Formula	Space group	Theory	Volume [Å3/atom]
monoclinic Ti₇Ta₄N₁₂	C2/m	r2SCAN meta-GGA	10.2
monoclinic ZnGaTiN₃	P2₁	r2SCAN meta-GGA	11.8
cubic Ni₆SiO₈	Fm-3m	HSE06 hybrid DFT	9.4
orthorhombic YNiO₃ (yttrium nickelate)	Pnma	r2SCAN meta-GGA	10.5